Computed values

Pt2Al (#62), zinc dopant on an aluminum site, 1 in 8 | MACE-MPA-0 (machine-learned potential) | substitutional energy: 1.36 eV
Sr2MgAu4Ge3 (#21), indium dopant on a germanium site (4-fold site), 1 in 9 | r2SCAN+D3(BJ) | substitutional energy: -0.20 eV
Sn6Sb2TeSe3 (#2), chlorine dopant on a selenium site (site 2 of 2), 1 in 9 | GGA-PBEsol (remark: doubtful) | substitutional energy: -0.59 eV
Ti5Pd (#65), tantalum dopant on a titanium site (site 2 of 3), 1 in 20 | SOGGA (remark: doubtful: it includes the strain energy of another functional's geometry) | substitutional energy: 0.23 eV
Sc3HfC2Sb2 (#156), zirconium dopant on a scandium site (site 2 of 3), 1 in 12 | r²SCAN | substitutional energy: -0.04 eV
c-BN, lead dopant on a boron site, 1 in 27 | rSCAN (remark: doubtful: it includes the strain energy of another functional's geometry) | substitutional energy: 17.22 eV
In2Ga5P6As (#1), aluminum dopant on an indium site (next to 2 As and 2 P), 1 in 4 | r²SCAN | substitutional energy: -0.80 eV
ZnSe (P42/mnm), Sb substituting for Se, 1 in 16 | LDA (remark: doubtful: it includes the strain energy of another functional's geometry) | substitutional energy: 2.53 eV
AgFeZr2F11 (#12), scandium dopant on a zirconium site, 1 in 4 | r²SCAN (remark: doubtful) | substitutional energy: -0.17 eV
SrVSi2O7 (#63), phosphorus dopant on an oxygen site (site 4 of 4), 1 in 28 | GGA-PBEsol | substitutional energy: 5.98 eV
Zr2Ni2GeSb (#43), tantalum dopant on a zirconium site, 1 in 8 | HSE | substitutional energy: 2.17 eV
Cd2HgSeTe2 (#5), antimony dopant on a tellurium site, 1 in 8 | GGA-PBEsol | substitutional energy: 1.03 eV
TaCo2Al (#225), yttrium dopant on a tantalum site, 1 in 8 | SOGGA11 (remark: doubtful: it includes the strain energy of another functional's geometry) | substitutional energy: 0.47 eV
Ca3WN3 (#176), carbon dopant on a nitrogen site, 1 in 12 | r²SCAN | substitutional energy: 1.91 eV
2H-NbS2 (P63/mmc), Se substituting for Nb, 1 in 8 | r2SCAN+D3(BJ)+SOC (remark: doubtful: it includes the strain energy of another functional's geometry) | substitutional energy: 5.01 eV
Ag3AuSe2 (#155), cadmium dopant on a silver site, 1 in 12 | r²SCAN | substitutional energy: 0.08 eV
Ti3WGe4Si4 (#3), tantalum dopant on a titanium site (next to 6 Ge, 4 Si, 2 Ti and 2 W), 1 in 6 | HSE | substitutional energy: 0.64 eV
BaPtSnGe2 (#107), palladium dopant on a platinum site, 1 in 5 | LDA (remark: doubtful: it includes the strain energy of another functional's geometry) | substitutional energy: 0.30 eV
YInSe3 (#156), tellurium dopant on a selenium site (next to 1 In), 1 in 27 | optB86b-vdW (remark: doubtful: it includes the strain energy of another functional's geometry) | substitutional energy: 0.79 eV
Hf2Zr7 (#189), niobium dopant on a hafnium site, 1 in 6 | PET-OMat-S (machine-learned potential) | substitutional energy: 0.27 eV
C15 NbCo2, ruthenium dopant on a cobalt site, 1 in 16 | r2SCAN+rVV10 | substitutional energy: -0.06 eV
ScIn2S4 (#74), tin dopant on an indium site (4-fold site), 1 in 8 | rev-vdW-DF2 (remark: doubtful: it includes the strain energy of another functional's geometry) | substitutional energy: 0.22 eV
Hf5Si4 (#92), arsenic dopant on a silicon site (site 1 of 2), 1 in 16 | GGA-PBEsol | substitutional energy: -0.27 eV
Cs3MnO3 (#1), rubidium dopant on a cesium site (5-fold site), 1 in 12 | optPBE-vdW (remark: doubtful: it includes the strain energy of another functional's geometry) | substitutional energy: 0.03 eV